Computed values

1. regular Si-Si bond with added 2 F near the interface of SiO2 on Si(001) (model 2), z = 1.9 Å into Si, with z = 0 at interface 1: HISS (remark: one site in one model; the defect moves or rebonds away from this site; not checked against measurements) binding energy (positive if bound) relative to 2 free F atoms (charge +1 before and after) 8.08 eV
2. CH3N(CH3)CCH2* → CH3N(CH3)CCH* + H* on Al/Ni-terminated NiAl(110): optB88-vdW//rev-vdW-DF2 (remark: the same calculation in rev-vdW-DF2 missed its lab check) activation barrier from the adsorbed reactant 0.90 eV
3. splitting of Al(CH3)3F* into Al(CH3)2F* and CH3* on the RuAl(100) surface with aluminum as the outermost layer: RPBE//rev-vdW-DF2 (remark: this method puts whole depositions too far uphill) reaction energy (each species adsorbed separately) -0.45 eV
4. pyrite-type nickel diarsenide, r²SCAN geometry: DFT-r2SCAN mean Fermi velocity 4.04 ×10⁵ m/s
5. clean Al(111), band of the antisymmetric Hf-Cl stretch of Cl bonded to Hf (2 modes per cell) at the reacting site after the step HfCl4 → HfCl3* + Cl*, cell covering 1.1 square nanometres: r²SCAN+rVV10 (remark: not checked against measurements; the product may have lower forms) infrared intensity (per cell, field normal to the surface) 2.9 km/mol
6. the reaction SiF2I* → SiFI* + F* on Si-terminated PtSi(011) (axes b < a < c): harmonic transition-state theory on rev-vdW-DF2 (remark: this method missed its lab check on barriers) log10 of the forward rate constant in s⁻¹ (200 °C) 6.7, log10 of the forward rate constant in s⁻¹ (300 °C) 7.7, log10 of the forward rate constant in s⁻¹ (400 °C) 8.5, log10 of the backward rate constant in s⁻¹ (300 °C, per site at unit coverages) 5.3
7. pre-reaction adduct for gas-phase formation of Hf(OH)Cl3 and SiCl(OSiH3)3 from HfCl4 and Si(OH)(OSiH3)3, singlet; second reactant: a molecular model of a lone silanol; surface modeled: silica: ωB97M-V//ωB97X-D3(BJ) (remark: not checked against measurements) enthalpy at 298 K relative to the separated reactants -92.0 kJ/mol
8. free pair of neutral potassium and yttrium atoms, lowest state identified, atoms colliding head-on, vs. initial relative kinetic energy: scalar-relativistic LDA (remark: not checked against measurements) distance of closest approach (at 1000 eV) 0.552 Å, distance of closest approach (at 3000 eV) 0.3787 Å